Calculated properties

crystal & space group & system & measured & method & remark & result \\
\hline
CuGa₂PSe₂ & I-4m2, #119 & - & - & SevenNet-0 (machine-learned potential) & - & volume per atom 22 Å^3/atom \\
SnTiZn & P6₃/mmc, #194 & using the TiZnAl cell parameters & - & LDA (VWN) & - & N(E) within ~0.2 eV of E_F 1.041 states/eV per atom \\
ordered ZnSi₀.₂₅Ge₀.₇₅O₃ & Cm, #8 & +3% biaxial (010) strain at constant perpendicular cell length & - & HSE & - & theoretical bandgap energy 4.7 eV \\
CsCrSO6 & P312 & - & - & GGA-PBEsol & - & maximum site-projected spin moment 1.015 μ_B \\
CoNi5Cu10 & Cmmm & - & - & TM & - & total magnetic moment per atom 0.2 μ_B/atom \\
ferroelectric LiO₃Ta & R3c, #161 & +2% uniaxial deformation along [1-100] & - & r²SCAN & doubtful & m_h* (harmonic average over directions) 2.071 m0 \\
Pb₇S₅Se₂ & C2/m, #12 & (001) plane strained biaxially by -1.5% & - & HSE & - & lattice parameter a 18.29 Å; cell length b 4.199 Å; lattice constant c 10.56 Å; theoretical density 7.803 g/cm³; nearest-neighbor distance averaged over all atoms 2.962 Å; shortest S nearest-neighbour distance 2.942 Å \\
CoIr₄Ru₃ & Amm2, #38 & - & - & r²SCAN & - & E_f 0.1 eV/atom \\
FeIO₆Rb & P312, #149 & pressurized to 5 GPa & - & rMGGAC & - & photon energy at which the absorption coefficient reaches 10 μm⁻¹ 2.779 eV; power reflection coefficient at 589 nm 14.30 %; index of refraction n for 589 nm light 2.217; imaginary part of the refractive index at 589 nm 0.000; index of refraction n for 193 nm light 1.425; imaginary part of the refractive index at 193 nm 0.869 \\
AlIrLiNb & P-43m, #215 & - & - & GGA-PBEsol & - & volume per atom 14 Å^3/atom \\
Hg3ZnSe4 & Amm2 & - & - & SOGGA11 & - & theoretical bandgap energy 0.3 eV \\
ordered In₀.₅Ga₀.₅P₀.₇₅As₀.₂₅ & Pm, #6 & - & - & WC & doubtful: it includes the strain energy of another functional's geometry & E_f -0.2 eV/atom \\
LuNSc₂Zn & P4/mmm, #123 & - & - & mBEEF & - & volume per atom 18 Å^3/atom \\
Ag₂CoRu₂ & R3m, #160 & parallel spin configuration & - & BEEF-vdW & - & N(E) within ~0.4 eV of E_F 1.005 states/eV per atom; spin polarization P close to the Fermi level -21.77 %; maximum site-projected spin moment 1.681 μ_B \\
SiH2Br2 & C2/c & - & - & HSE06+D3 & - & theoretical bandgap energy 6.2 eV \\
Fr3KBr4 & Cmmm & - & - & PET-MAD-S 1.6 (machine-learned potential) & doubtful: it relaxed to a cell whose proportions differ from the given one's by over 8%; without LO-TO splitting & highest-frequency Γ mode without LO–TO splitting 87 cm⁻¹ \\
NiZn₇ & Fm-3m, #225 & - & - & GGA-PBEsol & without LO-TO splitting & highest-frequency Γ mode without LO–TO splitting 235 cm⁻¹ \\
La2Pt8NiPd & P6/mmm & +2% biaxial strain in the (10-10) plane & - & PET-OMAD-S (machine-learned potential) & - & volume per atom 18 Å^3/atom \\
CoMoRh & P2₁/m, #11 & - & - & MACE-MPA-0 (machine-learned potential) & - & B_0 254 GPa \\
3R-CuGaO₂ & - & +3.38% shear deformation between [1-100] and [0001] & - & HSE & - & nearest-neighbor distance averaged over all atoms 1.893 Å; shortest Cu nearest-neighbour distance 1.860 Å; longest center-to-vertex distance in the Cu coordination polyhedron 1.860 Å \\
HgMg₂S₂Te & Cmc2₁, #36 & - & - & PET-OMat-S (machine-learned potential) & - & softest optical mode frequency at q = 0 (negative if unstable) 28.43 cm⁻¹ \\
BiF₅Sr & Immm, #71 & - & - & HSE06+BSE & - & E_b (lowest direct exciton) 1.535 eV; E_X (lowest bright state) 3.780 eV; real part of the complex refractive index at 589 nm with excitonic effects 1.703 \\
Pd6AuPt & P4/mmm & - & - & GGA-PBEsol & - & B_0 211 GPa \\
Hf₃N₆WZr₂ & P3m1, #156 & - & - & HSE & - & volume per atom 11 Å^3/atom \\
FeLa₂LiO₆ & R-3, #148 & +1.5% uniaxial deformation along [0001] & - & WC & not the ground state & maximum site-projected spin moment 2.290 μ_B \\
HfTe₆VZr & Cm, #8 & opposite spins on successive (110) layers & - & rVV10 & doubtful & relative energy vs. FM start 16.85 meV per V atom \\
R-Nb2O5 & C2/m & -1% biaxial strain in the (010) plane & Nb2O5 (α): electron mass = 4 m_e (oxygen-deficient, n-type, Seebeck effect) & GGA-PBEsol & - & m_e* 0.54 m0 \\
B₄CoFeNi₆ & Amm2, #38 & pressurized to 4 GPa & - & r²SCAN & - & lattice parameter a 4.149 Å; cell length b 7.079 Å; lattice constant c 6.962 Å; theoretical density 8.287 g/cm³; nearest-neighbor distance averaged over all atoms 2.089 Å; shortest B nearest-neighbour distance 2.029 Å \\
CSV₂ & P6₃/mmc, #194 & - & - & PET-MAD-S 1.6 (machine-learned potential) & - & B_0 179 GPa \\
ordered Mg₀.₂₅Hg₀.₂₅Zn₀.₅Te₀.₂₅Se₀.₇₅ & Cm, #8 & +3% biaxial (001) strain at constant perpendicular cell length & - & r²SCAN & - & m_h* (harmonic average over directions) 0.277 m0; ΔE vs. the undeformed cell 15.37 meV per atom; half-trace of the in-plane stress tensor (compression negative) 2.962 GPa \\
F₈MgO₂V₂ & C2/m, #12 & (001) plane strained biaxially by +1% & - & HSE06+D3 & - & theoretical bandgap energy 5.5 eV \\
Co₆PdPt & P4/mmm, #123 & +3.6% uniaxial deformation along [110] & - & GGA-PBEsol & - & lattice parameter a 3.667 Å; lattice constant c 7.034 Å; theoretical density 11.51 g/cm³; nearest-neighbor distance averaged over all atoms 2.538 Å; shortest Pt nearest-neighbour distance 2.545 Å; longest center-to-vertex distance in the Pt coordination polyhedron 2.637 Å \\